formula	space group	theory	E_form [eV per atom]	experiment
Rb2LiFe2S4	C2/m	r2SCAN	-1.13	-
monoclinic Re2SbO6	C2/c	r2SCAN	-1.62	-
monoclinic TlUO3Cl	P2_1/m	r2SCAN	-2.54	-
monoclinic Hf5Sn2S12	C2/m	r²SCAN+rVV10	-1.52	-
triclinic Hf5Ni4Rh2As6	P1	r2SCAN	-0.84	-
orthorhombic CmBO3	Pnma	r²SCAN+rVV10	-3.23	-
tetragonal Rb2CuFeCl6	I4/mmm	r²SCAN+U+rVV10	-1.51	-
cubic LiBH4	F-43m	r2SCAN	-0.31	LiBH4 (Pnma): formation enthalpy = -190.8 kJ/mol, or -0.3296 eV/atom (298 K)
orthorhombic YSc2O4	Cmcm	PBE	-3.35	-
orthorhombic BaCoOS	Cmcm	r2SCAN	-1.81	-
hexagonal Tl2LaF5	P6_3/mmc	PBE	-2.89	-
Na3LaI6	C2	r²SCAN+rVV10	-1.56	-
triclinic LiAlSi2N4	P1	PBE	-1.14	-
tetragonal LiCoVF6	P4_2nm	r²SCAN+U	-2.93	-
orthorhombic UFeSi2	Pnma	r2SCAN	-0.44	-
K2CdAu2(CN)6	C2/m	r2SCAN	0.07	-